{"formula": "In3GaAsBi3", "sg": "R3m", "xc": "DFT-LDA", "remark": "without LO-TO splitting", "highest Γ-point phonon frequency [cm⁻¹]": 203}
{"formula": "MoRh6Sn", "sg": "P4/mmm", "xc": "N12", "E_f [eV per atom]": -0.33}
{"formula": "CaGeO2S", "sg": "P4mm", "xc": "rMS-RPBEl", "E_f [eV per atom]": -1.68}
{"formula": "MgBiSbF12", "sg": "P1", "case": "(001)-plane biaxial strain: +3%, cell clamped out of plane", "xc": "r²SCAN+D3(BJ)", "remark": "without LO-TO splitting", "highest Γ-point phonon frequency [cm⁻¹]": 691}
{"formula": "PdPt5Ag2", "sg": "Immm", "case": "-0.8% strain applied along the [001] axis", "xc": "WC", "mean density of states in a window of roughly ±0.2 eV centred on E_F [states/eV per atom]": 0.973}
{"formula": "RbNa2As", "sg": "R-3m", "xc": "DFT (PBEsol)", "stiffness matrix element C44 [GPa]": 8.01, "isotropic Poisson ratio (VRH)": 0.191, "polycrystalline longitudinal elastic wave velocity v_l [km s⁻¹]": 3.021, "transverse sound velocity v_t of the polycrystalline aggregate [km s⁻¹]": 1.867, "Debye temperature (elastic) [K]": 196.7}
{"formula": "Zr3NiO", "sg": "Cmcm", "case": "+1% biaxial strain in the (001) plane", "xc": "HISS", "volume [Å³/atom]": 16.1}
{"formula": "Pd2Cd5Ag", "sg": "Cmmm", "xc": "AM05", "mean density of states in a window of roughly ±0.2 eV centred on E_F [states/eV per atom]": 0.322}